{"formula": "θ-CuAl2(001), Al-terminated: cyclo[CH2CH2CH2CH2CH2CH2CH2CH]* → cyclo[CH2CH2CH2CH2CH2CH2CHCH]* + H*", "xc": "harmonic transition-state theory on optB88-vdW//rev-vdW-DF2", "remark": "the same calculation in rev-vdW-DF2 missed its lab check on barriers", "log10 of the forward rate constant in s⁻¹ (200 °C)": 3.5, "log10 of the forward rate constant in s⁻¹ (300 °C)": 5.2, "log10 of the forward rate constant in s⁻¹ (400 °C)": 6.4, "log10 of the backward rate constant in s⁻¹ (300 °C, per site at unit coverages)": 5.4}
{"formula": "reaction MoH2(EtCp)* → MoH(EtCp)* + H* on Mo(110)", "xc": "harmonic transition-state theory on r²SCAN+rVV10//rev-vdW-DF2", "remark": "the same calculation in rev-vdW-DF2 missed its lab check on barriers", "log10 of the forward rate constant in s⁻¹ (200 °C)": 10.0, "log10 of the forward rate constant in s⁻¹ (300 °C)": 10.5, "log10 of the forward rate constant in s⁻¹ (400 °C)": 11.0, "log10 of the backward rate constant in s⁻¹ (300 °C, per site at unit coverages)": 9.0}
{"formula": "CH2CH* + O* -> C2H2* + OH* on Ru (10-15)", "xc": "harmonic transition-state theory on RPBE//rev-vdW-DF2", "log10 of the forward rate constant in s⁻¹ (200 °C, per site at unit coverages)": -1.3, "log10 of the forward rate constant in s⁻¹ (300 °C, per site at unit coverages)": 1.2, "log10 of the forward rate constant in s⁻¹ (400 °C, per site at unit coverages)": 3.0, "log10 of the backward rate constant in s⁻¹ (300 °C, per site at unit coverages)": -1.4}
{"formula": "the reaction CHCHCHC* → CCHCHC* + H* on Al-terminated γ-TiAl(110)", "xc": "harmonic transition-state theory on optB88-vdW//rev-vdW-DF2", "remark": "the same calculation in rev-vdW-DF2 missed its lab check on barriers", "log10 of the forward rate constant in s⁻¹ (200 °C)": 7.7, "log10 of the forward rate constant in s⁻¹ (300 °C)": 8.7, "log10 of the forward rate constant in s⁻¹ (400 °C)": 9.4, "log10 of the backward rate constant in s⁻¹ (300 °C, per site at unit coverages)": 4.7}
{"formula": "Al–I bond cleavage in Al(N(CH3)2)I* to give Al(N(CH3)2)* and I* on Al-terminated Al3Ta(110)", "xc": "harmonic transition-state theory on optB88-vdW//rev-vdW-DF2", "remark": "the same calculation in rev-vdW-DF2 missed its lab check on barriers", "log10 of the forward rate constant in s⁻¹ (200 °C)": 5.4, "log10 of the forward rate constant in s⁻¹ (300 °C)": 6.6, "log10 of the forward rate constant in s⁻¹ (400 °C)": 7.4, "log10 of the backward rate constant in s⁻¹ (300 °C, per site at unit coverages)": 12.3}
{"formula": "SiH2Cl(a) → SiH2(a) + Cl(a) on the Cu(111) facet", "xc": "harmonic transition-state theory on r²SCAN+rVV10//rev-vdW-DF2", "remark": "the same calculation in rev-vdW-DF2 missed its lab check on barriers", "log10 of the forward rate constant in s⁻¹ (200 °C)": 10.2, "log10 of the forward rate constant in s⁻¹ (300 °C)": 10.6, "log10 of the forward rate constant in s⁻¹ (400 °C)": 10.9, "log10 of the backward rate constant in s⁻¹ (300 °C, per site at unit coverages)": 9.2}
{"formula": "surface reaction CH3N(CH2)CH2CH2N(CH3)CH3_ads → CH3N(CH)CH2CH2N(CH3)CH3_ads + H_ads on NiAl(110), Al/Ni termination", "xc": "harmonic transition-state theory on optB88-vdW//rev-vdW-DF2", "remark": "the same calculation in rev-vdW-DF2 missed its lab check on barriers", "log10 of the forward rate constant in s⁻¹ (200 °C)": 6.6, "log10 of the forward rate constant in s⁻¹ (300 °C)": 7.7, "log10 of the forward rate constant in s⁻¹ (400 °C)": 8.5, "log10 of the backward rate constant in s⁻¹ (300 °C, per site at unit coverages)": 8.3}
{"formula": "elementary step AlH* → Al* + H* on Al/Ir-terminated IrAl(110)", "xc": "harmonic transition-state theory on optB88-vdW//rev-vdW-DF2", "remark": "the same calculation in rev-vdW-DF2 missed its lab check on barriers; an earlier saddle may be higher; only an estimate, as no saddle converged", "log10 of the forward rate constant in s⁻¹ (200 °C)": 8.6, "log10 of the forward rate constant in s⁻¹ (300 °C)": 9.4, "log10 of the forward rate constant in s⁻¹ (400 °C)": 10.0, "log10 of the backward rate constant in s⁻¹ (300 °C, per site at unit coverages)": 8.8}